Sc6Hf2N7 (P-3m1), dilute O solute; DFT (PBEsol); heat of solution of oxygen on the nitrogen sublattice: -7.39 eV; ΔH<sub>sol</sub>(O on N site) at saturation: -0.77 eV; relaxation volume of O on the N site: -0.9 Å³